DFT results

| crystal | case | functional | remark | result |
|---|---|---|---|---|
| Fd-3m Ge_(1−x)O_x with x = 0.781% (3.4×10²⁰ substitutional O atoms per cm³) | periodic array of neutral dopants, at the undoped r2SCAN lattice, site symmetry mm2 | r2SCAN | another form is close in energy, and other methods may prefer it | mean lattice strain Δa/a on cell relaxation -0.137 %; linear lattice dilation per unit dopant density -4.00 Å^3 |
| 3C-SiC (space group F-43m) doped with 1.5×10²¹ cm⁻³ Mn occupying 3.12% of the Si sites | periodic dopants in charge state q = 0, undoped lattice parameters from r2SCAN | r2SCAN | not checked against measurements | mean lattice strain Δa/a on cell relaxation 0.140 %; linear lattice dilation per unit dopant density 0.92 Å^3; calculated change in Eg due only to the lattice strain from the dopants 0.003 eV |